Calculated properties

## hexagonal lanthanum sesquioxide, Hf–vacancy defect pair (Hf_La–V_La), charge -3, spin 1/2, about C1 symmetry, nucleus: La with 7 O at 2.39 to 2.74 Å, 3.88 Å from the atom with the most spin
hybrid DFT (HSE06) results
remark: not fully relaxed; probably depends on the cell's size
N↑ − N↓ in the atom's Voronoi cell: 0.102 electrons
l = 0 projected spin population in the atom's PAW sphere: 0.001 electrons
Np↑ − Np↓ in the atom's PAW sphere: 0.004 electrons
integrated d spin density inside the atomic PAW sphere: 0.041 electrons
f component of the site's PAW-sphere spin magnetisation: 0.010 electrons

## monoclinic hafnium(IV) oxide [P2_1/c], Sn–Y defect pair (Sn_Hf–Y_Hf), charge +1, spin 1, about C1 symmetry, nucleus: Sn with 6 O at 2.00 to 2.13 Å, part of the defect, 4.52 Å from the atom with the most spin
hybrid DFT (HSE06) results
N↑ − N↓ in the atom's Voronoi cell: -0.007 electrons
l = 0 projected spin population in the atom's PAW sphere: -0.003 electrons
Np↑ − Np↓ in the atom's PAW sphere: -0.005 electrons
integrated d spin density inside the atomic PAW sphere: -0.002 electrons

## hafnium zirconate [Pc], Al–W defect pair (Al_Zr–W_Hf), polar orthorhombic phase, Hf and Zr in alternate (001) planes, charge -3, spin 1, about C1 symmetry, nucleus: Zr with 7 O at 2.06 to 2.45 Å and 1 W at 2.77 Å, 2.77 Å from the atom with the most spin
r2SCAN on HSE06 geometries results
N↑ − N↓ in the atom's Voronoi cell: -0.061 electrons

## 4H-carborundum, Al–Al defect pair (Al_Si–Al_Si), 4H polytype, charge -1, spin 1/2, on the hexagonal site of Si and the hexagonal site of Si, about Cs symmetry, nucleus: Si with 4 C at 1.83 to 1.90 Å, 1.83 Å from the atom with the most spin, mean of 2 alike
PBEsol on HSE06 geometries results
N↑ − N↓ in the atom's Voronoi cell: 0.004 electrons

## monoclinic zirconium(IV) oxide [P2_1/c], F–F defect pair (F_O–F_O), charge +1, spin 1/2, on the O site with 3 Zr at a mean 2.09 Å and the O site with 3 Zr at a mean 2.09 Å, about C1 symmetry, nucleus: Zr with 7 O at 2.07 to 2.27 Å, 3.28 Å from the atom with the most spin
r2SCAN on HSE06 geometries results
N↑ − N↓ in the atom's Voronoi cell: 0.118 electrons

## beta-Ga2O3 [C2/m], Ge on Ga's site next to N on O's site, charge +1, spin 1/2, on the Ga site with 4 O at a mean 1.84 Å and the O site with 3 Ga at a mean 1.87 Å, about C1 symmetry, nucleus: Ga with 4 O at 1.83 to 1.86 Å, 3.42 Å from the atom with the most spin
PBEsol on HSE06 geometries results
N↑ − N↓ in the atom's Voronoi cell: -0.001 electrons

## diamond cubic elemental silicon, Au–Se defect pair (Au_Si–Se_Si), charge 0, spin 1/2, about Cs symmetry, nucleus: Si with 4 Si at 2.35 to 2.36 Å, 5.82 Å from the atom with the most spin, mean of 2 alike
hybrid DFT (HSE06) results
remark: sensitive to the k-mesh
N↑ − N↓ in the atom's Voronoi cell: 0.014 electrons
l = 0 projected spin population in the atom's PAW sphere: 0.001 electrons
Np↑ − Np↓ in the atom's PAW sphere: 0.005 electrons

## cassiterite (tin(IV) oxide), Zn substitutional on Sn, charge -1, spin 1/2, about Cs symmetry, nucleus: Sn with 6 O at 1.99 to 2.16 Å, 2.16 Å from the atom with the most spin
r2SCAN on HSE06 geometries results
N↑ − N↓ in the atom's Voronoi cell: -0.007 electrons

## zinc-blende gallium monophosphide, Ti substitutional on Ga, charge -1, spin 1, about Td symmetry, nucleus: Ga with 4 P at 2.35 to 2.36 Å, 7.72 Å from the atom with the most spin, mean of 12 alike
DD-PBE0 on HSE06 geometries results
N↑ − N↓ in the atom's Voronoi cell: 0.001 electrons

## zinc-blende GaAs [F-43m], As on Ga's site next to Sn on Ga's site, charge 0, spin 1/2, about Cs symmetry, nucleus: Ga with 4 As at 2.45 to 2.46 Å, 8.1 Å from the atom with the most spin, mean of 2 alike
r2SCAN on HSE06 geometries results
N↑ − N↓ in the atom's Voronoi cell: 0.005 electrons

## zinc-blende SiGe, Cd substitutional on Si, an ordered alloy, charge -1, spin 1/2, about Cs symmetry, nucleus: Ge with 4 Si at 2.40 to 2.41 Å, 3.79 Å from the atom with the most spin, mean of 2 alike
hybrid DFT (HSE06) results
remark: sensitive to the k-mesh
N↑ − N↓ in the atom's Voronoi cell: 0.034 electrons
l = 0 projected spin population in the atom's PAW sphere: 0.002 electrons
Np↑ − Np↓ in the atom's PAW sphere: 0.019 electrons
integrated d spin density inside the atomic PAW sphere: 0.001 electrons

## diamond-cubic germanium [Fd-3m], substitutional Ru impurity, at the measured lattice, charge -1, spin 1/2, about C3v symmetry, nucleus: Ge with 1 Ru at 2.37 Å and 3 Ge at 2.45 Å, 2.37 Å from the atom with the most spin
r2SCAN on HSE06 geometries results
remark: sensitive to the k-mesh
N↑ − N↓ in the atom's Voronoi cell: 0.084 electrons

## α-gallium mononitride, As–Mn defect pair (As_N–Mn_Ga), charge +1, spin 3/2, about Cs symmetry, nucleus: Mn with 3 N at 1.89 to 1.90 Å and 1 As at 2.28 Å, part of the defect and with the most spin
DD-PBE0 on HSE06 geometries results
N↑ − N↓ in the atom's Voronoi cell: 3.103 electrons

## alpha-quartz SiO2 [P3221], Re on Si's site, charge 0, spin 1/2, about C2 symmetry, nucleus: Si with 4 O at 1.60 to 1.63 Å, 3.13 Å from the atom with the most spin, mean of 2 alike
DD-PBE0 on HSE06 geometries results
N↑ − N↓ in the atom's Voronoi cell: 0.004 electrons

## zircon (ZrSiO4), vacancy–vacancy defect pair (V_O–V_O), charge +1, spin 1/2, about C2v symmetry, nucleus: Zr with 7 O at 2.05 to 2.25 Å, 3.7 Å from the atom with the most spin, mean of 2 alike
PBEsol on HSE06 geometries results
N↑ − N↓ in the atom's Voronoi cell: 0.109 electrons

## wurtzite aluminium nitride [P6_3mc], Si–Zr defect pair (Si_Al–Zr_Al), charge 0, spin 1, about C1 symmetry, nucleus: Al with 4 N at 1.84 to 1.91 Å, 3.19 Å from the atom with the most spin
DD-PBE0 on HSE06 geometries results
N↑ − N↓ in the atom's Voronoi cell: 0.010 electrons

## zinc-blende indium monophosphide, Si–H defect pair (Si_In–H_i), charge +1, spin 1/2, about C3v symmetry, nucleus: In with 4 P at 2.55 to 2.56 Å, 6.23 Å from the atom with the most spin, mean of 3 alike
hybrid DFT (HSE06) results
remark: this charge is never the stable one
N↑ − N↓ in the atom's Voronoi cell: 0.004 electrons
l = 0 projected spin population in the atom's PAW sphere: 0.001 electrons
Np↑ − Np↓ in the atom's PAW sphere: 0.003 electrons

## α-aluminum(III) oxide, Ir substitutional on Al, charge +1, spin 1/2, about C3 symmetry, nucleus: Ir with 6 O at 1.97 to 1.99 Å, part of the defect and with the most spin
r2SCAN on HSE06 geometries results
N↑ − N↓ in the atom's Voronoi cell: 0.670 electrons